Calculated properties

crystal, case, method, remark, result
Mo(CH3NCH2)(N(CH3)2) adsorbed on Mo/Si-terminated tetragonal MoSi2(110), -, rev-vdW-DF2, -, "d_min(Mo–Si), adsorbate Mo to surface Si 2.32 Å; d_min(Mo_ads-Mo_surf) 2.96 Å; d_min(N–Mo), adsorbate N to surface Mo 2.20 Å; max. Mo-C bond length (adsorbate) 2.51 Å; max. Mo-N bond length (adsorbate) 2.11 Å; max. C-N bond length (adsorbate) 1.47 Å"
MoO2F2 adsorbed on Mo(110) precovered with 10.7 Si per nm², 1.12 nm² cell, rev-vdW-DF2, the surface itself rearranges; an adsorbed state may be short-lived, "d_min(Mo–Si), adsorbate Mo to surface Si 2.43 Å; d_min(O–Si), adsorbate O to surface Si 1.64 Å; max. Mo-F bond length (adsorbate) 1.91 Å; max. Mo-O bond length (adsorbate) 1.95 Å"